self-consistent HSE06 on r2SCAN+rVV10 geometries predicts that WZ AlN(0001) between (0001)-oriented zirconium plates with no voltage across them (8 cation planes thick, hcp Zr strained to fit the film, single domain) (remark: the same calculation in HSE06 missed its lab check; an electrode reconstructed; an interface reacted; a hybrid is unreliable in the metal) has an electron barrier (interface that the polarization points away from) of 2.47 eV, an electron barrier (interface that the polarization points toward) of 3.05 eV, a hole barrier (interface that the polarization points away from) of 3.22 eV and a hole barrier (interface that the polarization points toward) of 2.64 eV.